DFT results

We ran r2SCAN+rVV10 on ordered Hf0.5Ti0.5CoB3 in C2/m and found that its density of states within about 0.4 eV of the Fermi energy is 0.229 states/eV per atom.
We ran MS-B86bl on Ti3Ag3Au in Cmmm and found that its density of states within about 0.4 eV of the Fermi energy is 0.520 states/eV per atom, its spin polarization near E_F is 9.23 % and its maximum local spin moment is 0.621 Bohr magnetons.